FeSb$_2$(0 1 0) surface [No. 58], 6.5 Å thick film by PBE -> work function Φ 4.6 eV
LiFeP(1 0 0) surface [No. 129], 5.5 Å thick film by PBE (remark: doubtful) -> work function Φ 4.3 eV